Relaxed structures from a DFT study of these cases:
- C on O's site with added H near the interface of amorphous Al2O3 on amorphous InGaZn4O7
- C on O's site near the interface of amorphous Al2O3 on amorphous InGaZn4O7

They can include metastable forms and reference structures, such as a clean host or a free molecule. Learned potentials proposed many of the starting structures, and made any amorphous part.

A periodic cell (Al52CGa11HIn11O154Zn44, net moment 1 μB), relaxed in r2SCAN:
274
Lattice="11 0 0 0 11 0 0 0 25.5228" pbc="T T T"
Al 3.62 1.362 0.049
Zn 3.565 4.409 0.055
Zn 0.551 1.337 0.216
O 5.521 3.914 0.172
O 8.555 7.752 0.167
Al 10.681 4.582 0.361
Zn 2.225 6.994 0.406
Zn 5.081 8.641 0.385
Ga 6.64 0.506 0.521
Zn 10.506 7.91 0.456
O 7.001 9.736 0.577
In 7.553 5.814 0.672
O 3.203 8.858 0.794
Zn 8.605 2.313 1.428
O 2.976 5.609 1.441
O 5.997 7.201 1.428
O 3.944 1.879 1.705
O 10.408 1.563 1.826
O 6.862 1.379 2.12
O 7.746 3.99 2.066
O 10.84 4.475 2.149
O 0.865 7.606 2.087
In 7.736 8.452 2.118
In 5.685 3.206 2.279
Zn 4.446 6.528 2.388
Zn 1.343 5.699 2.592
O 8.678 6.598 2.559
Zn 2.35 8.912 2.637
Zn 10.712 10.894 2.783
O 9.532 9.364 2.925
O 1.657 10.69 3.001
Ga 3.031 0.959 3.053
Zn 0.311 2.773 3.172
O 4.837 4.88 3.318
Zn 10.461 7.682 3.525
In 8.923 4.819 3.647
O 3.776 7.918 3.618
O 6.939 9.613 3.621
O 2.141 2.438 3.796
O 4.384 10.991 3.818
Zn 6.282 0.649 3.855
O 5.479 2.532 4.375
Zn 5.263 8.963 4.412
O 1.936 5.465 4.451
Ga 8.626 10.035 4.573
O 10.171 3.355 4.708
In 3.406 3.837 4.681
O 10.258 0.175 4.765
Zn 5.711 5.745 4.824
O 0.887 8.362 4.841
O 9.939 6.29 5.027
Zn 2.576 7.308 5.066
Zn 0.955 10.299 5.236
O 7.666 0.473 5.325
O 7.54 5.022 5.279
O 6.318 7.392 5.518
Zn 4.265 0.498 5.709
In 0.358 4.817 5.746
O 8.89 8.635 5.74
Zn 9.41 1.595 5.895
Ga 8.084 6.873 5.896
O 2.407 0.225 6.143
O 4.632 4.664 6.1
In 6.427 3.251 6.19
O 5.117 9.779 6.173
O 1.82 3.567 6.625
In 10.697 7.918 6.595
O 3.22 7.761 6.819
Zn 6.659 10.854 6.893
O 5.366 1.484 7.012
Zn 1.506 1.639 6.99
O 8.175 2.472 7.15
Zn 5.285 8.176 7.189
O 0.557 6.151 7.428
O 0.695 9.52 7.399
Zn 2.725 9.607 7.421
O 10.688 1.492 7.565
O 8.75 6.922 7.703
Zn 4.671 5.131 7.986
O 6.239 4.06 8.232
Zn 2.334 6.777 8.203
O 6.802 9.74 8.439
Zn 9.702 2.887 8.525
Ga 1.961 3.815 8.493
O 5.597 6.804 8.459
Zn 4.224 1.189 8.553
Zn 0.02 10.855 8.612
O 2.522 2.087 8.839
Zn 6.995 2.368 8.801
Zn 7.285 5.649 8.878
O 3.793 10.321 8.861
Zn 10.236 5.731 8.955
O 3.081 5.114 9.082
In 8.309 8.521 9.127
O 8.777 4.484 9.337
O 0.381 3.986 9.396
O 9.529 10.117 9.69
O 2.341 7.746 9.815
O 5.678 1.401 9.916
O 8.594 2.051 10.069
Zn 5.774 10.308 10.063
O 1.143 10.921 10.229
O 10.45 7.125 10.283
Zn 5.364 7.198 10.325
O 7.514 7.097 10.39
In 2.876 9.61 10.658
Ga 8.61 0.377 10.798
In 2.108 1.66 10.933
Ga 1.109 7.231 11.05
Ga 8.412 3.677 11.105
O 4.834 8.97 11.133
Zn 3.522 5.056 11.229
Ga 5.379 2.47 11.384
O 3.647 3.107 11.425
O 6.609 3.856 11.404
Zn 0.389 4.366 11.352
Zn 10.81 9.9 11.374
O 7.21 10.445 11.409
Zn 8.944 6.936 11.729
O 9.593 4.915 11.834
O 3.394 0.29 11.874
C 4.921 6.152 11.971
O 1.657 5.73 12.073
O 1.284 8.762 12.073
O 9.806 0.359 12.195
O 0.714 2.633 12.152
O 9.449 8.646 12.627
Zn 5.278 7.946 12.756
O 8.492 2.613 12.924
Zn 6.362 5.263 12.897
O 5.599 1.628 13.135
Ga 10.207 1.927 13.11
Zn 7.924 9.743 13.056
Al 4.1 0.518 13.434
O 8.02 6.212 13.628
Zn 0.057 8.59 13.663
Zn 9.606 5.182 13.785
Al 1.85 5.928 13.98
Ga 7.134 2.338 14.13
Zn 1.595 2.639 14.15
Zn 4.34 3.237 14.11
O 3.142 7.298 14.124
O 6.531 8.453 14.129
O 2.724 4.367 14.232
O 0.173 6.696 14.184
O 4.286 9.938 14.332
O 0.214 1.222 14.426
O 3.226 1.624 14.4
O 10.627 3.764 14.417
O 6.236 3.999 14.42
O 7.258 10.796 14.607
H 3.741 6.766 14.769
O 1.314 9.601 14.822
Al 7.646 7.309 14.973
Al 2.927 8.906 14.968
Al 5.872 9.835 15.256
Al 0.413 10.966 15.553
O 7.863 1.941 15.82
O 1.679 5.898 15.929
O 9.13 7.777 15.871
O 9.742 10.397 15.947
Al 8.195 0.236 16.019
O 4.28 5.765 15.951
Al 0.092 6.745 16.01
Al 10.81 3.815 16.143
Al 2.906 4.443 16.148
Al 5.894 4.798 16.074
O 4.579 3.319 16.217
O 6.75 6.431 16.191
O 1.513 3.211 16.289
O 5.353 0.195 16.558
O 10.091 5.425 16.62
O 3.214 8.383 16.615
O 6.443 8.954 16.701
O 7.391 4.213 17.035
Al 9.76 8.968 16.997
O 0.919 0.493 17.076
Al 4.84 1.816 17.115
O 0.364 8.203 17.066
O 9.881 2.91 17.28
Al 3.544 6.494 17.467
Al 1.621 1.963 17.552
Al 7.974 2.58 17.553
Al 8.593 5.364 17.602
O 7.769 0.035 17.749
Al 6.44 7.478 17.777
Al 1.937 8.655 17.847
O 3.06 4.762 17.928
O 3.298 1.528 17.953
Al 6.105 10.275 17.991
O 6.177 2.352 18.214
O 5.069 6.517 18.423
O 7.803 6.626 18.56
O 2.443 7.207 18.652
O 9.496 9.442 18.685
O 1.117 2.929 18.946
O 2.25 10.034 18.857
O 8.794 1.925 19.119
Al 10.217 3.085 19.129
O 9.188 4.591 19.149
O 5.944 8.82 19.057
O 5.117 0.152 19.345
Al 8.955 0.16 19.26
Al 3.356 0.346 19.273
Al 2.512 4.185 19.485
Al 5.757 3.107 19.733
O 3.955 3.122 20.101
O 6.473 4.702 20.077
O 1.142 5.297 20.078
Al 5.207 5.936 20.093
Al 10.012 8.517 20.084
Al 8.182 5.643 20.183
O 0.739 8.416 20.154
O 10.689 0.264 20.271
Al 2.031 6.965 20.355
Al 1.199 10.15 20.437
O 9.331 7.014 20.484
O 3.579 5.593 20.641
Al 5.037 8.657 20.576
O 7.765 10.806 20.568
O 2.46 0.43 20.805
Al 6.121 0.359 20.897
O 10.546 3.035 20.962
O 3.31 8.346 20.995
O 5.913 2.085 21.163
O 5.864 7.173 21.188
Al 0.582 4.369 21.44
Al 10.753 1.435 21.687
O 9.539 9.203 21.663
O 5.3 9.991 21.671
Al 4.254 2.646 21.853
O 8.376 5.564 22.049
O 2.203 3.764 22.052
O 1.835 6.645 22.154
Al 9.034 7.309 22.212
Al 8.412 10.488 22.243
O 0.958 10.079 22.374
O 9.238 1.135 22.533
Al 3.292 5.343 22.521
Al 2.357 0.329 22.601
O 3.969 1.157 22.778
O 4.721 4.098 22.814
Al 2.978 8.078 22.769
O 1.074 1.626 22.948
O 6.838 0.332 22.991
O 10.793 4.818 22.977
O 7.631 7.966 23.002
Al 5.978 7.232 23.09
O 4.217 6.836 23.165
O 10.442 7.501 23.291
O 7.554 3.387 23.4
Al 8.961 4.586 23.356
Al 10.622 9.319 23.393
Al 5.068 10.57 23.399
O 3.262 9.852 23.5
Al 7.9 1.669 23.558
Al 0.825 6.362 23.679
Al 1.653 3.273 23.789
O 8.968 9.958 23.912
Al 6.042 4.23 24.003
O 2.28 5.098 24.096
O 5.75 8.873 24.101
O 6.544 5.893 24.207
O 1.942 7.871 24.243
Al 7.7 8.899 24.564
O 3.041 2.753 24.756
Al 2.121 9.58 25.025
O 5.047 0.421 25.091
O 0.406 3.168 25.121
O 9.072 4.73 25.138
O 0.298 9.544 25.104
O 8.011 1.481 25.282
O 0.336 6.15 25.439
O 2.173 0.338 25.489

A periodic cell (Al52CGa11HIn11O154Zn44, charge -1), relaxed in r2SCAN:
274
Lattice="11 0 0 0 11 0 0 0 25.5228" pbc="T T T"
Al 3.645 1.376 0.029
Zn 3.579 4.426 0.064
Zn 0.574 1.347 0.233
O 5.537 3.922 0.178
O 8.572 7.759 0.172
Al 10.704 4.589 0.361
Zn 2.228 7.013 0.422
Zn 5.087 8.645 0.369
Ga 6.659 0.512 0.527
Zn 10.518 7.918 0.486
O 7.021 9.743 0.576
In 7.567 5.813 0.681
O 3.213 8.87 0.803
O 2.976 5.618 1.448
O 5.985 7.205 1.415
Zn 8.62 2.311 1.456
O 3.955 1.878 1.693
O 10.417 1.553 1.827
O 6.873 1.363 2.137
O 7.752 3.979 2.078
O 10.848 4.475 2.144
O 0.848 7.61 2.11
In 7.717 8.445 2.12
In 5.696 3.201 2.292
Zn 4.448 6.532 2.4
Zn 1.332 5.708 2.602
O 8.637 6.581 2.556
Zn 2.348 8.907 2.659
Zn 10.707 10.879 2.799
O 9.505 9.36 2.914
O 1.647 10.689 2.928
Ga 3.015 0.95 3.023
Zn 0.292 2.776 3.176
O 4.852 4.884 3.323
Zn 10.434 7.683 3.573
O 3.755 7.897 3.646
O 6.888 9.568 3.642
In 8.891 4.821 3.681
O 2.132 2.433 3.761
O 4.363 10.981 3.8
Zn 6.256 0.632 3.861
O 5.489 2.523 4.377
O 1.924 5.45 4.452
Zn 5.237 8.918 4.491
Ga 8.585 10.009 4.569
O 10.133 3.326 4.701
In 3.385 3.826 4.659
O 10.212 0.146 4.772
Zn 5.69 5.746 4.86
O 0.858 8.336 4.873
O 9.937 6.244 5.019
Zn 2.551 7.287 5.102
O 7.518 5.038 5.321
Zn 0.874 10.252 5.315
O 7.615 0.42 5.358
O 8.877 8.56 5.648
Zn 4.215 0.494 5.674
In 0.335 4.798 5.743
O 6.26 7.371 5.664
Zn 9.351 1.565 5.918
Ga 8.038 6.851 5.988
O 2.363 0.206 6.11
O 4.599 4.642 6.079
In 6.386 3.227 6.24
O 4.965 9.735 6.226
O 1.78 3.519 6.585
In 10.632 7.903 6.653
O 3.196 7.687 6.866
Zn 6.561 10.804 6.902
O 5.302 1.44 6.99
Zn 1.451 1.607 6.958
O 8.126 2.449 7.189
Zn 5.3 8.145 7.35
O 0.49 6.118 7.436
O 0.714 9.482 7.401
Zn 2.783 9.575 7.354
O 10.639 1.452 7.541
O 8.808 7.025 7.747
Zn 4.581 5.119 7.95
O 6.121 4.026 8.237
Zn 2.223 6.729 8.211
O 6.683 9.551 8.361
Zn 4.182 1.154 8.544
Zn 9.635 2.888 8.51
Ga 1.884 3.765 8.464
Zn 0.01 10.83 8.583
O 5.453 6.738 8.683
O 2.466 2.039 8.821
Zn 6.938 2.45 8.947
O 3.715 10.285 8.888
O 2.984 5.068 9.002
Zn 10.082 5.746 8.955
O 0.265 3.923 9.311
In 8.155 8.431 9.29
O 8.633 4.513 9.362
Zn 6.944 5.529 9.379
O 9.473 10.048 9.571
O 5.642 1.248 9.9
O 2.519 7.558 9.93
Zn 5.669 10.174 10.006
O 8.632 2.008 10.083
O 1.072 10.869 10.236
O 10.514 7.056 10.321
Zn 4.483 6.976 10.388
Ga 8.543 0.289 10.66
O 7.502 7.089 10.698
In 2.847 9.571 10.706
In 2.087 1.586 10.908
O 6.567 3.648 11.067
Ga 8.374 3.653 11.133
Ga 1.156 7.12 11.117
O 4.806 8.83 11.096
Zn 0.333 4.287 11.258
Zn 10.706 9.741 11.253
O 7.237 10.206 11.261
Ga 5.341 2.335 11.376
O 3.616 3.006 11.431
Zn 3.432 4.898 11.665
O 9.594 4.825 11.836
O 3.4 0.248 11.867
Zn 9.048 6.841 11.93
H 5.789 5.269 12.048
O 1.28 8.745 11.976
O 9.654 0.241 12.149
O 0.662 2.553 12.084
O 1.552 5.585 12.121
C 4.985 5.996 12.132
Zn 6.055 7.714 12.234
O 9.538 8.667 12.582
Ga 10.203 1.753 12.959
O 8.594 2.709 13.045
Zn 8.038 9.789 13.033
O 5.641 1.532 13.114
Al 4.087 0.465 13.444
Zn 0.17 8.678 13.638
O 8.241 6.213 13.707
Zn 9.452 4.822 13.813
Zn 4.339 6.244 13.957
O 6.666 8.408 14.031
Ga 7.142 2.343 14.148
Zn 4.414 3.182 14.142
Al 1.541 5.804 14.101
O 2.704 7.287 14.053
Zn 1.571 2.695 14.164
O 0.088 6.876 14.247
O 3.21 1.656 14.312
O 2.839 4.445 14.266
O 4.277 9.9 14.339
O 0.122 1.35 14.439
O 6.239 3.933 14.419
O 0.117 4.208 14.418
O 7.277 10.784 14.579
O 1.361 9.749 14.784
Al 2.882 8.813 14.885
Al 7.749 7.287 14.96
Al 5.897 9.744 15.135
Al 0.429 0.067 15.536
O 7.952 1.934 15.828
O 4.361 5.769 15.928
O 9.77 10.491 15.946
Al 8.173 0.223 16.017
Al 5.999 4.763 16.027
Al 10.925 6.917 15.997
O 9.119 7.913 15.953
O 1.443 5.725 16.052
Al 0.151 4.211 16.224
Al 3.032 4.401 16.175
O 6.836 6.422 16.201
O 1.687 3.178 16.281
O 4.632 3.32 16.275
O 5.419 0.238 16.529
O 9.998 5.594 16.643
O 3.202 8.317 16.568
O 6.323 8.916 16.647
O 7.439 4.216 17.017
Al 9.796 9.102 17.029
O 0.943 0.525 17.081
O 0.387 8.312 17.056
Al 4.928 1.819 17.164
O 10.094 3.149 17.205
Al 3.58 6.563 17.446
Al 1.683 1.974 17.55
Al 8.145 2.656 17.476
Al 8.567 5.416 17.612
O 7.798 10.906 17.738
Al 6.463 7.487 17.76
Al 1.967 8.682 17.813
O 3.131 4.827 17.926
Al 6.102 10.256 17.93
O 3.357 1.525 17.966
O 6.29 2.35 18.239
O 5.089 6.553 18.416
O 7.786 6.644 18.613
O 2.468 7.247 18.651
O 9.576 9.47 18.734
O 8.986 1.891 18.919
O 1.218 2.969 18.943
O 2.274 10.043 18.852
Al 10.325 3.153 19.054
O 5.995 8.836 19.05
Al 9.009 0.157 19.234
O 9.169 4.581 19.15
O 5.147 0.149 19.318
Al 3.386 0.343 19.271
Al 2.578 4.228 19.482
Al 5.815 3.123 19.726
O 4.012 3.148 20.094
O 6.496 4.721 20.09
O 1.176 5.323 20.064
Al 5.239 5.959 20.08
Al 10.06 8.516 20.11
Al 8.202 5.653 20.196
O 0.781 8.427 20.202
O 10.74 0.276 20.299
Al 2.065 6.992 20.351
O 9.383 7.007 20.495
Al 1.234 10.161 20.451
O 3.612 5.612 20.632
Al 5.086 8.673 20.568
O 7.829 10.886 20.565
O 2.51 0.421 20.815
Al 6.159 0.371 20.841
O 10.583 3.058 20.913
O 3.361 8.363 20.996
O 5.955 2.088 21.155
O 5.9 7.187 21.189
Al 0.613 4.388 21.422
Al 10.785 1.472 21.672
O 9.554 9.213 21.67
O 5.362 10.015 21.655
Al 4.302 2.655 21.842
O 2.232 3.79 22.04
O 8.394 5.577 22.059
O 1.872 6.657 22.151
Al 9.063 7.318 22.219
Al 8.456 10.527 22.246
O 0.996 10.086 22.403
O 9.28 1.175 22.549
Al 3.32 5.354 22.516
Al 2.389 0.343 22.612
O 4.006 1.174 22.778
O 4.751 4.107 22.811
Al 3.017 8.09 22.767
O 1.109 1.653 22.926
O 6.886 0.339 23.016
O 10.818 4.821 22.966
O 7.663 7.967 23.015
Al 6.01 7.239 23.092
O 4.25 6.841 23.163
O 10.476 7.51 23.29
O 7.577 3.398 23.408
Al 8.985 4.596 23.36
Al 10.654 9.326 23.408
Al 5.114 10.587 23.387
O 3.308 9.86 23.495
Al 7.933 1.683 23.578
Al 0.859 6.374 23.679
Al 1.677 3.289 23.778
O 9.003 9.973 23.916
Al 6.062 4.238 24.011
O 2.304 5.111 24.092
O 5.778 8.884 24.095
O 6.566 5.899 24.214
O 1.979 7.88 24.241
Al 7.73 8.912 24.567
O 3.068 2.774 24.748
Al 2.146 9.588 25.02
O 5.074 0.433 25.084
O 0.433 3.176 25.117
O 9.096 4.74 25.139
O 0.325 9.54 25.12
O 8.031 1.497 25.301
O 2.195 0.357 25.439
O 0.358 6.16 25.437

A periodic cell (Al52CGa11HIn11O154Zn44, charge +3), relaxed in r2SCAN:
274
Lattice="11 0 0 0 11 0 0 0 25.5228" pbc="T T T"
O 2.195 0.322 0.023
Al 3.632 1.359 0.034
Zn 3.588 4.336 0.085
Zn 0.562 1.33 0.19
O 5.513 3.824 0.169
Zn 2.417 6.845 0.164
O 8.598 7.796 0.216
Al 10.684 4.593 0.34
Zn 5.112 8.668 0.395
Ga 6.663 0.513 0.524
Zn 10.561 7.905 0.468
O 7.022 9.745 0.607
In 7.593 5.862 0.671
O 3.216 8.8 0.762
Zn 8.64 2.328 1.403
O 3.002 5.599 1.435
O 6.02 7.231 1.457
O 3.955 1.89 1.7
O 10.432 1.562 1.835
O 7.764 3.987 2.044
O 6.902 1.36 2.146
O 10.839 4.478 2.135
O 0.811 7.628 2.132
In 7.742 8.477 2.159
In 5.729 3.171 2.253
Zn 4.469 6.523 2.363
Zn 1.331 5.744 2.498
Zn 2.333 8.868 2.54
O 8.663 6.604 2.589
Zn 10.634 10.902 2.776
Ga 3.049 0.948 3.006
O 1.653 10.678 2.995
O 9.513 9.358 3.074
Zn 0.337 2.789 3.161
O 4.874 4.843 3.272
Zn 10.461 7.67 3.537
In 8.957 4.801 3.603
O 3.773 7.916 3.591
O 6.955 9.617 3.711
O 2.156 2.393 3.834
O 4.398 10.979 3.808
Zn 6.369 0.623 3.879
Zn 5.186 9.055 4.334
O 5.493 2.461 4.415
O 1.915 5.466 4.398
In 3.411 3.872 4.597
O 10.211 3.389 4.709
Zn 5.812 5.712 4.724
Ga 8.653 9.995 4.721
O 10.285 0.19 4.825
O 0.948 8.457 4.869
O 9.933 6.374 5.031
Zn 2.573 7.277 4.997
Zn 1.12 10.411 4.972
O 7.587 4.96 5.255
O 6.44 7.367 5.421
O 7.64 0.371 5.51
Zn 4.319 0.6 5.65
In 0.357 4.867 5.729
Zn 9.38 1.56 5.946
Ga 8.186 6.818 5.886
O 4.646 4.689 6.018
O 8.935 8.698 6.048
O 2.441 0.237 6.16
In 6.447 3.252 6.162
O 4.951 9.709 6.221
O 1.787 3.568 6.634
In 10.876 8.07 6.611
Zn 1.412 1.665 6.807
O 3.197 7.665 6.782
Zn 5.224 7.9 6.902
Zn 6.54 10.651 6.992
O 5.4 1.404 7.082
O 8.194 2.52 7.166
Zn 2.944 9.603 7.285
O 0.532 6.205 7.407
O 10.685 1.481 7.596
O 8.651 6.716 7.716
O 0.943 9.363 7.827
Zn 4.582 5.099 7.901
O 6.157 4.049 8.192
Zn 2.265 6.84 8.228
O 5.516 6.755 8.395
Zn 4.147 1.296 8.506
Ga 1.875 3.763 8.493
Zn 9.657 2.869 8.563
O 6.708 9.548 8.635
Zn 0.093 10.901 8.627
Zn 6.961 2.402 8.762
Zn 7.21 5.626 8.814
O 2.486 2.083 8.948
Zn 10.155 5.7 8.874
In 8.527 8.445 8.948
O 3.003 5.101 9.01
O 3.865 10.282 8.982
O 0.281 4.006 9.345
O 8.683 4.458 9.386
O 9.443 10.188 9.606
Zn 5.821 7.995 9.796
O 5.575 1.6 9.949
O 2.465 7.594 9.981
O 8.443 2.043 10.132
O 10.384 7.202 10.122
Zn 5.492 10.594 10.114
O 7.536 7.16 10.289
O 1.043 0.055 10.374
In 2.566 9.608 10.514
Ga 8.332 0.302 10.672
Zn 3.428 5.376 10.933
Ga 0.982 7.201 11.031
In 2.239 1.679 11.058
Ga 8.348 3.754 11.125
Zn 0.301 4.312 11.316
Zn 10.589 9.889 11.306
Ga 5.33 2.671 11.423
O 6.92 10.368 11.359
O 3.603 3.331 11.473
O 6.545 4.064 11.506
O 3.691 0.061 11.635
O 5.092 7.651 11.622
Zn 8.879 6.928 11.687
O 9.556 5.008 11.828
C 4.782 6.49 11.936
O 1.087 8.802 11.943
O 0.59 2.535 12.027
O 1.528 5.698 12
O 9.427 0.226 12.181
O 9.317 8.619 12.569
Ga 10.121 1.745 12.885
O 8.578 2.785 12.951
H 3.05 4.185 12.97
Zn 6.36 5.419 12.96
Zn 7.819 9.727 12.983
O 5.638 1.66 13.12
Al 4.17 0.391 13.299
Zn 10.951 8.656 13.618
O 8.024 6.21 13.689
O 3.085 1.634 13.82
Zn 9.651 5.171 13.795
O 3.009 4.528 13.894
Al 1.643 5.862 13.985
O 2.799 7.327 13.982
Ga 7.184 2.441 14.097
Zn 1.448 2.569 14.159
O 0.087 6.825 14.199
Zn 4.637 6.771 14.231
Zn 4.389 3.002 14.267
O 0.236 4.212 14.285
O 10.979 1.292 14.389
O 6.231 4.029 14.421
O 6.128 8.067 14.444
O 4.16 9.948 14.35
O 7.109 10.49 14.595
O 1.189 9.681 14.734
Al 2.762 8.864 14.869
Al 7.603 7.259 15.073
Al 5.696 9.625 15.329
Al 0.298 0.024 15.513
O 7.815 1.823 15.727
Al 8.038 0.101 15.946
O 1.54 5.672 15.944
O 9.116 7.828 15.882
O 9.651 10.417 15.935
O 4.392 5.709 15.985
Al 10.88 6.856 15.972
O 1.911 3.13 16.081
Al 0.31 4.205 16.103
Al 6.021 4.678 16.139
O 4.651 3.216 16.228
Al 3.122 4.381 16.308
O 6.962 6.243 16.359
O 9.956 5.433 16.451
O 3.166 8.332 16.532
O 5.285 0.111 16.588
O 6.491 8.923 16.814
O 0.937 0.493 16.987
O 7.441 3.981 17.05
O 0.342 8.228 17.047
Al 9.752 9.026 17.011
Al 4.752 1.702 17.212
O 10.736 3.025 17.236
Al 1.435 2.065 17.503
Al 8.503 5.327 17.522
Al 3.609 6.567 17.524
Al 7.74 2.282 17.561
O 7.676 0.172 17.724
Al 1.923 8.681 17.82
O 3.193 1.532 17.938
O 3.169 4.815 17.997
Al 6.523 7.519 17.955
Al 6.078 10.276 18.058
O 6.075 2.294 18.285
O 5.109 6.585 18.48
O 7.856 6.601 18.63
O 2.451 7.248 18.645
O 9.44 9.476 18.678
O 9.018 1.943 18.785
O 2.203 10.049 18.843
Al 10.385 3.18 19.023
O 9.246 4.583 19.033
O 1.311 2.925 19.084
O 6.028 8.858 19.172
Al 9.033 0.216 19.256
Al 3.27 0.387 19.27
O 5.048 0.154 19.353
Al 2.574 4.192 19.564
Al 5.744 3.124 19.795
O 6.502 4.698 20.055
O 1.161 5.326 20.059
O 0.714 8.432 20.14
Al 9.984 8.506 20.065
O 3.978 3.12 20.151
Al 8.288 5.593 20.161
Al 5.244 5.939 20.151
O 10.675 0.288 20.268
Al 2.004 6.992 20.35
Al 1.175 10.151 20.448
O 9.433 6.957 20.498
O 7.783 10.964 20.525
Al 5.034 8.662 20.634
O 3.604 5.593 20.659
O 2.432 0.418 20.823
Al 6.103 0.379 20.899
O 10.53 3.074 20.907
O 3.299 8.361 20.993
O 5.927 2.097 21.206
O 5.857 7.182 21.247
Al 0.58 4.396 21.418
O 9.44 9.195 21.605
Al 10.758 1.487 21.667
O 5.315 10.009 21.691
Al 4.267 2.648 21.9
O 8.37 5.551 22.027
O 2.193 3.803 22.065
O 1.83 6.65 22.149
Al 9.021 7.316 22.198
Al 8.422 10.543 22.215
O 0.927 10.077 22.378
O 9.251 1.178 22.527
Al 3.293 5.363 22.539
Al 2.345 0.33 22.607
O 3.964 1.156 22.799
O 4.721 4.113 22.84
Al 2.959 8.102 22.759
O 1.07 1.642 22.94
O 6.855 0.344 22.994
O 10.795 4.83 22.969
Al 5.973 7.237 23.144
O 7.645 7.906 23.076
O 4.196 6.868 23.205
Al 8.959 4.593 23.346
O 10.424 7.53 23.285
O 7.558 3.399 23.415
Al 10.622 9.335 23.427
Al 5.079 10.578 23.414
O 3.253 9.863 23.506
Al 7.91 1.684 23.563
Al 0.783 6.38 23.651
Al 1.634 3.285 23.781
O 8.973 9.978 23.885
Al 6.047 4.22 24.028
O 2.299 5.128 24.126
O 5.769 8.898 24.115
O 1.896 7.904 24.211
O 6.505 5.888 24.272
Al 7.732 8.91 24.578
O 3.008 2.736 24.753
Al 2.121 9.577 25.034
O 5.066 0.422 25.105
O 0.39 3.166 25.114
O 9.08 4.765 25.125
O 0.296 9.576 25.133
O 8.031 1.484 25.287
O 0.367 6.156 25.439
